Calculated properties

Formula, Space group, Theory, avg. NN distance at the Pb site (3 neighbors) [Å]
SnPb3Se2Te2, Pm, rev-vdW-DF2, 3.107
ordered SnPbS0.5Se1.5, No. 6, rev-vdW-DF2, 2.926